[r2SCAN] AsBa2O6Sc (Fm-3m), Sn_As, 1 out of 4: theoretical widest band gap in the vicinity of the Fermi level = 3.482 eV, theoretical HOMO-LUMO energy gap ΔEHL = 0.000 eV
[optB88-vdW] GaIrZr4(100) slab (I422), 13.2 Å thick: electron work function = 3.57 eV
[PET-OMAD-S (machine-learned potential)] Ti4IrAu (P4/mmm), (110) surface, 4.3 Å film: γ_surf = 1.86 J m⁻²
[r2SCAN] BiSb3S6 (P21/m), As substituting for Sb (site 1 of 3), 8.33% As: theoretical widest band gap in the vicinity of the Fermi level = 1.083 eV, theoretical HOMO-LUMO energy gap ΔEHL = 1.083 eV
[r2SCAN] MgCu4In (F-43m), Al substituting for In, 1 in 4: unit-cell parameter a = 6.951 Å, mean dopant–neighbour distance over the 16 closest atoms = 2.879 Å, lattice volume change on a per-atom basis = -1.492 %
[HSE06] GaInSSe (P2/m), Cd_In, 1 out of 8 (remark: doubtful: it includes the strain energy of another functional's geometry): substitution energy = 1.59 eV
[MS0] Cu2HgS3SeSi(010) slab (Cm), 15.5 Å thick: theoretical energy gap = 0.90 eV
[HISS] As2CdNa4(11-20) slab (R-3m), 10.2 Å thick: theoretical energy gap = 1.26 eV
[PET-OMAD-S (machine-learned potential)] NbV4Ru (Amm2): volume = 13.7 Å3/atom
[PBEsol] Co2Ni4Pt(010) slab (Imm2), 5.2 Å thick: net spin moment = 1.00 Bohr magnetons per atom
[LDA] BaCuGeSr, thin film exposing the (11-20) face, ca. 9 Å thick, in the ordered crystal's own setting: electron work function = 2.87 eV
[r2SCAN] MoSe8Ti2Zr, neutral V_Se (next to 1 Mo and 2 Ti) in a sheet, supercell of 24 atoms: electronic DOS in a window of about ±0.4 eV centered on the Fermi energy = 0.289 states/eV per atom, electron spin polarization in an energy window around EF = 27.09 %, net spin magnetization integrated over the cell = 5.987 Bohr magnetons, largest on-site spin moment = 1.952 Bohr magnetons
[PBEsol] Ag2Cr2SiS6 (C2/m) (remark: not the ground state): heat of formation = -0.53 eV per atom
[r2SCAN] Cu2SnS2Se (Cmc21), (110) surface, 5.8 Å film: nearest-neighbor distance averaged over all atoms = 2.296 Å, film thickness (nucleus to nucleus) = 4.217 Å, minimum distance between any two atoms = 2.235 Å
[SevenNet-l3i5 (machine-learned potential)] N2PW3 (P-62c) (remark: doubtful: the cell and its end members may not have kept one structure): ΔH_mix relative to WN (P-6m2) and WP (P-6m2) = 177.0 meV/atom
[vdW-DF2] double perovskite Ca2FeO6Re(010) slab, 11.1 Å thick (remark: doubtful): theoretical energy gap = 0.00 eV; vs measured: bulk Ca2FeO6Re (monoclinic double perovskite, P21/c): band gap 0.05 eV (approximate, below 150 K, photoelectron spectroscopy)
[r2SCAN] CuGaO4Si (I212121), neutral V_O (next to 1 Ga and 1 Si), supercell of 28 atoms: average outward displacement of the defect's nearest neighbors = -0.140 Å, largest displacement of a host atom = 0.912 Å
[HSE06] CdRb2SnTe4(100) slab (I-42m), 4.4 Å thick: γ_surf = 0.16 J m⁻²
[HSE06] HgS2Zn(010) slab (Pna21), 4.0 Å thick: nearest-neighbor distance averaged over all atoms = 2.311 Å, film thickness (nucleus to nucleus) = 2.506 Å, minimum distance between any two atoms = 2.259 Å
[optB88-vdW] CaO4Ti2 (Cmcm): electronic DOS in a window of about ±0.4 eV centered on the Fermi energy = 0.445 states/eV per atom
[PBEsol] GaOY3 (Cmcm), Si_Ga, 1 out of 6: electronic DOS in a window of about ±0.4 eV centered on the Fermi energy = 0.740 states/eV per atom
[r2SCAN] Pt4RhTa5 (P4/mmm): unit-cell parameter a = 2.812 Å, c-axis length = 20.28 Å, density = 18.52 g/cm3, nearest-neighbor distance averaged over all atoms = 2.802 Å, minimum distance between any two atoms = 2.778 Å
[HSE06] perovskite GaO3Y (Pnma): theoretical widest band gap in the vicinity of the Fermi level = 5.833 eV, theoretical HOMO-LUMO energy gap ΔEHL = 5.833 eV
[HSE06] Co2InNb2(101) slab (P4/mbm), 8.4 Å thick: electron work function = 3.80 eV
[WC] AgHfPd2 (P4/mmm): electronic DOS in a window of about ±0.2 eV centered on the Fermi energy = 0.322 states/eV per atom, Fermi-surface average of vF = 6.601 10⁵ m/s
[PBEsol+U+SOC] platinum disulphide, Fe_Pt in a sheet, 25% Fe substitution (remark: doubtful): electron work function = 5.61 eV
[PBEsol] CoCu2Ni (P3m1): net spin moment = 0.55 Bohr magnetons per atom
[HSE06] Pb2SrTe3(11-20) slab (P-3m1), 6.9 Å thick: theoretical minimum direct band gap = 0.992 eV
[HSE06] trimagnesium dinitride(11-20) slab (R-3c), 8.1 Å thick: nearest-neighbor distance averaged over all atoms = 2.034 Å, film thickness (nucleus to nucleus) = 7.085 Å, minimum distance between any two atoms = 1.938 Å
[OFR2] Si4C (Imm2), neutral Si vacancy (site 5 of 5), 30-atom cell: electronic DOS in a window of about ±0.4 eV centered on the Fermi energy = 0.157 states/eV per atom
[PBEsol] BHf2Ru6 (Fm-3m), Cl_B, 1 out of 4 (remark: doubtful): substitution energy = 2.10 eV
[BEEF-vdW] AgAlCu2 (P4mm), neutral V_Cu (9-fold site), supercell of 32 atoms: electronic DOS in a window of about ±0.4 eV centered on the Fermi energy = 0.274 states/eV per atom